formula & symmetry & theory & bulk modulus [GPa] \\
\hline
Nb2 Pt1 S4 Se2 & P3m1, no. 156 & rVV10 & 45 \\